Q: What does r²SCAN+rVV10 shifted to the HSE06 gap give for C20H14Te2 (space group C2/c)?
A: The onset of direct absorption at 1 per μm is 3.32 eV, the calculated onset above band gap is 0.05 eV, the onset of direct absorption at 10 per μm is 3.54 eV, the direct absorption at 589 nm is 0.00 per μm and the efficiency of an ideal solar cell 0.5 μm thick by direct absorption is 2.2 %.

Task: estimate the r²SCAN+rVV10 shifted to the HSE06 gap result for C21H14N2OS (space group P-1).
Answer: onset of direct absorption at 1 per μm 3.63 eV, calculated onset above band gap 0.04 eV, onset of direct absorption at 10 per μm 3.64 eV, direct absorption at 589 nm 0.00 per μm and efficiency of an ideal solar cell 0.5 μm thick by direct absorption 0.8 %

Task: estimate the r²SCAN shifted to the HSE06 gap result for Tl2CaF4 (space group I4/mmm).
Answer: onset of direct absorption at 1 per μm 5.09 eV, calculated onset above band gap 0.07 eV, onset of direct absorption at 10 per μm 5.16 eV, direct absorption at 589 nm 0.00 per μm and efficiency of an ideal solar cell 0.5 μm thick by direct absorption 0.0 %

Task: estimate the r²SCAN shifted to the HSE06 gap result for BiCu2O2(AsO4) (space group Pnma).
Answer: onset of direct absorption at 1 per μm 3.60 eV, calculated onset above band gap 0.01 eV, onset of direct absorption at 10 per μm 4.07 eV, direct absorption at 589 nm 0.00 per μm and efficiency of an ideal solar cell 0.5 μm thick by direct absorption 0.9 %